According to PET-MAD-S 1.6 (machine-learned potential), W5S8 (C2/m) (remark: without LO-TO splitting) has a top optical phonon of 431 cm⁻¹. According to HSEsol, monoclinic In2Ni3Pd2 (C2/m, monoclinic) has a density of states within about 0.2 eV of the Fermi level of 0.376 states/eV per atom.